Calculated properties

Crystal, Space group, Theory, ΔHf [eV per atom]
rhombohedral pentasilver orthoperiodate, "R-3c, no. 167", GGA-PBE, -0.15